{"compound": "ionizing electron–AlH(OSiH3) collision in the gas phase that yields the AlH cation, a neutral SiH3O fragment and 2 free electrons", "method": "ωB97M-V//ωB97X-D3(BJ)", "remark": "not checked against measurements", "thermodynamic energy threshold E_thr at 0 K [eV]": 12.33}
{"compound": "MoCl3Br + Br⁻ channel of DEA to gaseous MoCl3Br2", "method": "PBE0-D3(BJ)//ωB97X-D3(BJ)", "remark": "not checked against measurements", "thermodynamic energy threshold E_thr at 0 K [eV]": -1.99}
{"compound": "the gas-phase ion-pair formation e⁻ + EtCp → C5H4⁻ (SMILES [C]1C=CC=C1) + C2H5⁺ + e⁻", "system": "parent molecule: ethylcyclopentadienyl radical", "method": "B2GP-PLYP-D3(BJ)//ωB97X-D3(BJ)", "remark": "not checked against measurements", "thermodynamic energy threshold E_thr at 0 K [eV]": 10.70}
{"compound": "reaction SiCl3(SH)(g) + e⁻ → SiCl3(g) + SH⁻(g)", "method": "CCSD(T)//ωB97X-D3(BJ)", "remark": "not checked against measurements", "thermodynamic energy threshold E_thr at 0 K [eV]": 1.57}
{"compound": "CFI + I⁻ channel of DEA to gaseous CFI2", "method": "r²SCAN-D4//ωB97X-D3(BJ)", "remark": "not checked against measurements", "thermodynamic energy threshold E_thr at 0 K [eV]": -1.37}
{"compound": "the gas-phase dissociative electron attachment e⁻ + SiCpMe2 → SiCpMe⁻ (rearranged) + CH3", "method": "r²SCAN-D4//ωB97X-D3(BJ)", "remark": "not checked against measurements", "thermodynamic energy threshold E_thr at 0 K [eV]": 1.68}
{"compound": "gas-phase ion-pair formation e⁻ + IrCp(N2) → IrCp⁻ + N2⁺ + e⁻", "method": "B2GP-PLYP-D3(BJ)//ωB97X-D3(BJ)", "remark": "not checked against measurements", "thermodynamic energy threshold E_thr at 0 K [eV]": 16.07}
{"compound": "electron-induced loss of a singly charged oxygen cation from gas-phase SOBr2 leaving neutral SBr2 and 2 free electrons", "method": "CCSD(T)//ωB97X-D3(BJ)", "remark": "not checked against measurements", "thermodynamic energy threshold E_thr at 0 K [eV]": 17.63}
{"compound": "electron-induced loss of a singly charged hydrogen cation from gas-phase GeH2(OH2) leaving neutral GeH(OH2) and 2 free electrons", "method": "ωB97M-V//ωB97X-D3(BJ)", "remark": "not checked against measurements", "thermodynamic energy threshold E_thr at 0 K [eV]": 16.43}
{"compound": "the gas-phase dissociative ionization e⁻ + ZrCl4(OH2) → ZrCl4 + H2O⁺ + 2 e⁻", "method": "r²SCAN-D4//ωB97X-D3(BJ)", "remark": "not checked against measurements", "thermodynamic energy threshold E_thr at 0 K [eV]": 12.96}
{"compound": "the gas-phase ion-pair formation e⁻ + Mo(PhEt)(CO)3 → Mo(PhEt)(CO)2⁻ + CO⁺ + e⁻", "system": "PhEt: ethylbenzene", "method": "ωB97M-V//ωB97X-D3(BJ)", "remark": "not checked against measurements", "thermodynamic energy threshold E_thr at 0 K [eV]": 15.28}
{"compound": "the gas-phase dissociative ionization e⁻ + MoSCl3 → MoCl3⁺ + S + 2 e⁻", "method": "B2GP-PLYP-D3(BJ)//ωB97X-D3(BJ)", "remark": "not checked against measurements", "thermodynamic energy threshold E_thr at 0 K [eV]": 13.28}
{"compound": "the gas-phase dissociative electron attachment e⁻ + SiCl3(OSiMe3) → SiCl3 + OSiMe3⁻", "method": "r²SCAN-D4//ωB97X-D3(BJ)", "remark": "not checked against measurements", "thermodynamic energy threshold E_thr at 0 K [eV]": 2.77}
{"compound": "gas-phase dissociative ionization e⁻ + TiCl4(NCMe) → TiCl4⁺ + MeCN + 2 e⁻", "system": "NCMe: acetonitrile", "method": "B2GP-PLYP-D3(BJ)//ωB97X-D3(BJ)", "remark": "not checked against measurements", "thermodynamic energy threshold E_thr at 0 K [eV]": 11.70}
{"compound": "the gas-phase dissociative electron attachment e⁻ + AlCl(NMe2)2 → Al(NMe2)2 + Cl⁻", "method": "PBE0-D3(BJ)//ωB97X-D3(BJ)", "remark": "not checked against measurements", "thermodynamic energy threshold E_thr at 0 K [eV]": 1.60}
{"compound": "dissociative attachment reaction e⁻ + [GaH3]2(g) → GaH3⁻(g) + GaH3(g)", "method": "PBE0-D3(BJ)//ωB97X-D3(BJ)", "remark": "not checked against measurements", "thermodynamic energy threshold E_thr at 0 K [eV]": 0.75}